Within LAK ΔSCF on r2SCAN geometries, a Ga atom (neighbours O at 1.75, 1.77 and 1.79 Å; nearest metal Zn at 3.19 Å; 2.48 Å from the defect) at an O vacancy (charge +2; the missing O was bonded to 2 In and 1 Ga; nearest metals In at 2.4 Å, Ga at 2.5 Å, In at 2.6 Å, Ga at 3.2 Å and In at 3.4 Å) in low-density amorphous InGaZnO4 (5.24 g/cm³) (remark: not checked against measurements; a learned potential made the glass; without the cell's charged background, about 0.2 eV higher per unit of positive charge) is found to have an EB(Ga 2p) − ⟨EB(Ga 2p, defect-free film)⟩ of 1.60 eV. A Ga atom (neighbours O at 1.89, 1.90, 1.92 and 2.05 Å; H at 1.71 Å; nearest metal Ga at 3.09 Å; 1.71 Å from the defect) at interstitial H (charge -1; as H on metal; nearest metals Ga at 1.7 Å, In at 2.0 Å, Ga at 3.3 Å, In at 3.3 Å and In at 3.4 Å) in amorphous In-Ga oxide (In:Ga = 1:1) was studied in LAK ΔSCF on r2SCAN geometries (remark: not checked against measurements; a learned potential made the glass; usually not the lowest form at this charge; without the cell's charged background, about 0.2 eV higher per unit of positive charge), where its EB(Ga 2p) − ⟨EB(Ga 2p, defect-free film)⟩ equals -0.07 eV. A metal with a share of the trapped electrons at an O vacancy (charge 0) in amorphous In-Ga-Zn-O (In:Ga:Zn = 1:2:1) was studied in HSE06 ΔSCF on r2SCAN geometries (remark: not checked against measurements; a learned potential made the glass; some sites include a lasting rearrangement of the glass), where its ΔEB(Ga 2p) relative to the Ga average in the defect-free film (mean of 19 sites where the atom is Ga) equals -0.35 eV, its Ga 2p CLS (min. of 19 Ga sites, site BE minus average Ga BE in the defect-free film) equals -0.83 eV, its maximum ΔEB(Ga 2p) over 19 Ga-occupied sites, referenced to the mean for Ga in the defect-free film equals 0.08 eV, its Ga 2p XPS BE shift variability between sites where the probed atom is Ga (1 SD, n = 19) equals 0.27 eV, its ΔEB(In 3d) relative to the In average in the defect-free film (mean of 11 sites where the atom is In) equals -0.49 eV and its In 3d CLS (min. of 11 In sites, site BE minus average In BE in the defect-free film) equals -1.02 eV. Within LAK ΔSCF on r2SCAN geometries, a Ga atom (with a share of the trapped electrons; neighbours O at 1.88, 1.97, 2.16 and 2.35 Å; nearest metal Zn at 2.65 Å; 1.62 Å from the defect) at an O vacancy (charge 0; the missing O was bonded to 1 In, 1 Ga and 1 Zn; nearest metals Ga at 1.6 Å, Zn at 1.6 Å, In at 2.0 Å, In at 3.5 Å and Ga at 3.6 Å) in amorphous In-Ga-Zn-O (In:Ga:Zn = 2:1:2) (remark: not checked against measurements; a learned potential made the glass) is found to have an EB(Ga 2p) − ⟨EB(Ga 2p, defect-free film)⟩ of -0.36 eV. Within r2SCAN ΔSCF, a Ga atom (neighbours O at 1.83, 1.85 and 1.85 Å; H at 1.68 Å; nearest metal In at 3.04 Å; 1.68 Å from the defect) at an O vacancy holding one H (charge +1; as H on metal; the missing O was bonded to 1 In, 1 Ga and 2 Zn; nearest metals Ga at 1.8 Å, Zn at 2.0 Å, Zn at 2.4 Å, In at 2.6 Å and Zn at 3.5 Å) in amorphous In-Ga-Zn-O (In:Ga:Zn = 2:1:3) (remark: not checked against measurements; a learned potential made the glass; without the cell's charged background, about 0.2 eV higher per unit of positive charge) is found to have an EB(Ga 2p) − ⟨EB(Ga 2p, defect-free film)⟩ of 0.34 eV. A Ga atom (with a share of the trapped electrons; neighbours O at 1.87, 1.98 and 1.99 Å; nearest metal Ga at 2.53 Å; 1.4 Å from the defect) at an O vacancy (charge 0; the missing O was bonded to 3 Ga; nearest metals Ga at 1.4 Å, Ga at 1.6 Å, Ga at 3.3 Å, Zn at 3.3 Å and Zn at 3.3 Å) in amorphous In-Ga-Zn-O (In:Ga:Zn = 1:3:2) was studied in LAK ΔSCF on r2SCAN geometries (remark: not checked against measurements; a learned potential made the glass), where its EB(Ga 2p) − ⟨EB(Ga 2p, defect-free film)⟩ equals -0.34 eV. Within HSE06 ΔSCF on r2SCAN geometries, a Ga atom (neighbours O at 1.83, 1.85 and 1.86 Å; H at 1.60 Å; nearest metal Ga at 3.10 Å; 1.6 Å from the defect) at an O vacancy holding one H (charge +1; as H on metal; the missing O was bonded to 2 In and 1 Ga; nearest metals Ga at 1.8 Å, In at 2.2 Å, In at 2.4 Å, Ga at 3.4 Å and Zn at 3.5 Å) in amorphous In-Ga-Zn-O (In:Ga:Zn = 3:1:2) (remark: not checked against measurements; a learned potential made the glass; without the cell's charged background, about 0.2 eV higher per unit of positive charge) is found to have an EB(Ga 2p) − ⟨EB(Ga 2p, defect-free film)⟩ of 0.49 eV. A Ga atom (bonded to 4 O at 1.83 to 1.95 Å; 2.5 Å from the defect's centre; 5.1 Å into the amorphous InGa3Zn2O8 from the interface) at an O vacancy (charge 0; 4.1 Å into the amorphous InGa3Zn2O8 from the interface) in a stack of amorphous HfO2 on an amorphous InGa3Zn2O8 substrate was studied in r2SCAN ΔSCF on HSE06 geometries (remark: atoms' shifts narrowly missed their lab check; one small model of the interface; includes a wider rearrangement of the stack), where its XPS binding-energy shift of Ga 2p from the same atom's defect-free value equals 0.14 eV. A Ga atom (bonded to 3 N at 1.96 to 2.00 Å; 1.9 Å from the defect's centre; 1.6 Å into the GaN from the interface at the N face (000-1) of GaN) at an N vacancy (charge 0; spin moment 1 μB; 0.9 Å into the GaN from the interface at the N face (000-1) of GaN) in a stack of epitaxial Al0.25Ga0.75N constrained to the in-plane lattice of its GaN(0001) substrate was studied in HSE06 ΔSCF (remark: atoms' shifts narrowly missed their lab check; one small model of the interface; the alloy is an ordered stand-in; the mean of any spin-split line), where its XPS binding-energy shift of Ga 2p from the same atom's defect-free value equals -0.27 eV. A Ga atom (neighbours O at 1.86, 1.87, 1.88 and 1.90 Å; nearest metal Ga at 2.89 Å; 2.11 Å from the defect) at an O vacancy (charge +2; the missing O was bonded to 3 Ga; nearest metals Ga at 1.9 Å, Ga at 2.0 Å, Ga at 2.1 Å, Ga at 2.7 Å and Ga at 2.9 Å) in amorphous Ga2O3 was studied in r2SCAN ΔSCF (remark: not checked against measurements; a learned potential made the glass; without the cell's charged background, about 0.2 eV higher per unit of positive charge), where its EB(Ga 2p) − ⟨EB(Ga 2p, defect-free film)⟩ equals 0.55 eV. C on O's site next to Ga on Al's site in alpha-Al2O3 (R-3c) (charge -2, atom: Ga with 1 C at 1.86 Å and 5 O at 1.90 to 2.26 Å, part of the defect) was studied in PBEsol ΔSCF on r2SCAN geometries (remark: such values missed their lab check, which had only other elements), where its Ga 2p BE shift referenced to the gallium-on-aluminum defect with charge 0 equals -1.60 eV. Within r2SCAN ΔSCF, the nearest metal to an H on metal at an O vacancy holding one H (charge -1; with two electrons trapped on metals) in amorphous In-Ga-Zn oxide (In:Ga:Zn = 4:2:3) (remark: not checked against measurements; a learned potential made the glass; without the cell's charged background, about 0.2 eV higher per unit of positive charge; some sites may ionize in a larger cell; some sites include a lasting rearrangement of the glass; most sites are probably less stable than at charge +1) is found to have a ΔEB(Ga 2p) relative to the Ga average in the defect-free film (mean of 5 sites where the atom is Ga) of 0.11 eV, a Ga 2p CLS (min. of 5 Ga sites, site BE minus average Ga BE in the defect-free film) of -0.08 eV and a maximum ΔEB(Ga 2p) over 5 Ga-occupied sites, referenced to the mean for Ga in the defect-free film of 0.25 eV. A Ga atom (neighbours O at 1.85, 1.88 and 1.92 Å; H at 1.56 Å; nearest metal Zn at 2.88 Å; 1.56 Å from the defect) at interstitial H (charge -1; as H on metal; nearest metals Ga at 1.6 Å, Zn at 2.1 Å, In at 2.7 Å, Zn at 3.2 Å and Ga at 3.3 Å) in amorphous In-Ga-Zn oxide (In:Ga:Zn = 1:3:6) was studied in HSE06 ΔSCF on r2SCAN geometries (remark: not checked against measurements; a learned potential made the glass; usually not the lowest form at this charge; includes a lasting rearrangement of the glass; without the cell's charged background, about 0.2 eV higher per unit of positive charge), where its EB(Ga 2p) − ⟨EB(Ga 2p, defect-free film)⟩ equals 0.07 eV. Within r2SCAN ΔSCF, a Ga atom (with a share of the trapped electrons; neighbours O at 1.86, 1.87 and 1.88 Å; nearest metal Ga at 2.51 Å; 1.59 Å from the defect) at an O vacancy (charge 0; the missing O was bonded to 2 Ga and 2 Zn; nearest metals Ga at 1.4 Å, Ga at 1.6 Å, Zn at 2.3 Å, Zn at 2.8 Å and Zn at 2.9 Å) in amorphous Ga-Zn-O with Ga:Zn = 1:1 (remark: not checked against measurements; a learned potential made the glass) is found to have an EB(Ga 2p) − ⟨EB(Ga 2p, defect-free film)⟩ of -0.44 eV. A Ga atom (with a share of the trapped electrons; neighbours O at 1.87, 1.91 and 1.92 Å; nearest metal In at 2.66 Å; 1.61 Å from the defect) at an O vacancy (charge 0; the missing O was bonded to 3 In and 1 Ga; nearest metals Ga at 1.6 Å, In at 1.8 Å, In at 2.4 Å, In at 2.7 Å and In at 3.4 Å) in amorphous In-Ga-Zn-O (In:Ga:Zn = 3:1:1) was studied in r2SCAN ΔSCF (remark: not checked against measurements; a learned potential made the glass), where its EB(Ga 2p) − ⟨EB(Ga 2p, defect-free film)⟩ equals -0.26 eV. Within LAK ΔSCF on r2SCAN geometries, a Ga atom (neighbours O at 1.89, 1.91, 1.95, 1.95 and 1.99 Å; nearest metal In at 2.98 Å) in amorphous In-Ga-Zn-O (In:Ga:Zn = 10:1:1) (sample 2, generated by quenching, no defect introduced) (remark: not checked against measurements; a learned potential made the glass) is found to have an EB(Ga 2p) − ⟨EB(Ga 2p, defect-free film)⟩ of 0.02 eV. A Ga atom (neighbours O at 1.85, 1.86 and 1.88 Å; H at 1.60 Å; nearest metal In at 2.97 Å; 1.6 Å from the defect) at an O vacancy holding one H (charge -1; as H on metal; the missing O was bonded to 1 In, 1 Ga and 1 Zn; nearest metals Ga at 2.0 Å, In at 2.1 Å, Zn at 2.4 Å, In at 3.2 Å and Zn at 3.5 Å) in amorphous In-Ga-Zn-O (In:Ga:Zn = 1:1:4) was studied in LAK ΔSCF on r2SCAN geometries (remark: not checked against measurements; a learned potential made the glass; it may ionize in a larger cell; metals trap two of the electrons, and in HSE06 such forms are almost never as stable as charge +1; without the cell's charged background, about 0.2 eV higher per unit of positive charge), where its EB(Ga 2p) − ⟨EB(Ga 2p, defect-free film)⟩ equals -0.26 eV. Within r2SCAN ΔSCF on HSE06 geometries, a Ga atom (bonded to 3 O at 1.88 to 1.94 Å and 1 N at 1.90 Å; bonded to the added N; at the interface) at an O vacancy with 2 N in place of 2 O beside it (charge 0; 1.1 Å into the amorphous InGaZn4O7 from the interface) in a stack of amorphous HfO2 on an amorphous InGaZn4O7 substrate (remark: atoms' shifts narrowly missed their lab check; one small model of the interface; includes a wider rearrangement of the stack) is found to have a XPS binding-energy shift of Ga 2p from the same atom's defect-free value of -0.40 eV. Within HSE06 ΔSCF, a Ga atom (bonded to 1 H at 1.54 Å and 3 N at 1.97 to 2.00 Å; 0.7 Å into the GaN from the interface) in a stack of Si3N4 on (1-100) GaN (remark: atoms' shifts narrowly missed their lab check; one small model of the interface) is found to have a Ga 2p XPS peak shift toward higher binding energy from the average position inside the GaN of -0.24 eV. A Ga atom (neighbours O at 1.83, 1.84, 1.88 and 1.91 Å; nearest metal Ga at 2.83 Å; 2.77 Å from the defect) at interstitial H (charge +1; as a hydroxyl; nearest metals Ga at 2.4 Å, Ga at 2.5 Å, In at 2.5 Å, Ga at 2.8 Å and Ga at 2.9 Å) in amorphous In-Ga-O with In:Ga = 1:5 was studied in HSE06 ΔSCF on r2SCAN geometries (remark: not checked against measurements; a learned potential made the glass; without the cell's charged background, about 0.2 eV higher per unit of positive charge), where its EB(Ga 2p) − ⟨EB(Ga 2p, defect-free film)⟩ equals 0.10 eV. Within PBEsol ΔSCF on r2SCAN geometries, a F_i center in GaN (charge +1, atom: Ga with 4 N at 1.88 to 2.44 Å and 1 F at 1.92 Å, 1.9 Å from the defect) (remark: such values missed their lab check, which had only other elements) is found to have a Ga 2p core-level shift relative to the perfect crystal of 0.88 eV. A H_i center in GaP (charge +1, atom: Ga with 1 H at 1.89 Å and 3 P at 2.30 Å, 1.9 Å from the defect) was studied in HSE06 ΔSCF on r2SCAN geometries (remark: such values missed their lab check, which had only other elements), where its Ga 2p core-level shift relative to the perfect crystal equals 1.00 eV. Within HSE06 ΔSCF on r2SCAN geometries, a Ga atom (with a share of the trapped electrons; neighbours O at 1.86, 1.90 and 1.93 Å; nearest metal Ga at 2.80 Å; 1.54 Å from the defect) at an O vacancy (charge 0; the missing O was bonded to 2 Ga and 2 Zn; nearest metals Ga at 1.5 Å, Ga at 1.7 Å, Zn at 2.5 Å, Zn at 2.6 Å and Ga at 3.3 Å) in amorphous Ga-Zn oxide (Ga:Zn = 5:1) (remark: not checked against measurements; a learned potential made the glass) is found to have an EB(Ga 2p) − ⟨EB(Ga 2p, defect-free film)⟩ of 0.02 eV.